First-principles data

We ran r²SCAN on a Zn atom (bonded to 4 O; 3.68 Å from the defect) at an O vacancy holding two H (charge +2; as one H on metal and a hydroxyl; the missing O was bonded to 2 In and 2 Zn; nearest metals In at 1.9 Å, In at 2.1 Å, Zn at 2.4 Å, Zn at 3.1 Å and Ga at 3.6 Å) in low-density amorphous InGaZnO4 (5.53 g/cm³) (remark: not checked against measurements; a learned potential made the glass; without the cell's charged background, about 0.2 eV higher per unit of positive charge; with the core hole its sign may differ) and found that its initial-state Zn 1s core-level binding energy shift relative to the Zn average in the defect-free film is -0.02 eV and its Zn 1s binding energy shift without final-state effects, relative to the same atom in the absence of the defect is -0.07 eV.